Q: What does r²SCAN+rVV10 give for CsAlS$_3$ in P2$_1$/c?
A: The surface energy weighted by Wulff facet area fractions is 0.27 J/m^2, the percentage area of the main crystallographic form in the equilibrium habit is 49 %, the flatness of the Wulff polyhedron is 1.07, the elongation of the Wulff polyhedron is 2.99, the sphericity of the equilibrium crystal shape is 0.80 and the formation energy ΔE$_f$ for a 5 nm crystallite is -1.160 eV per atom.